| formula | system | functional | remark | desorption energy of the etch product [eV] |
|---|---|---|---|---|
| fluorinated β-Ga2O3 (010) surface with an F coverage of 11.6 nm⁻² | reaction Ga(acnac)2* + F* → Ga vacancy + GaF(acnac)2(g) (acnac = 4-iminopent-2-en-2-olate) at a top Ga atom (originally bonded to 3 F and 2 O), 1.37 nm² surface cell | RPBE//r²SCAN+rVV10 | not checked against measurements; a state may be metastable; the surface is metastable, as it has a lower form | 1.08 |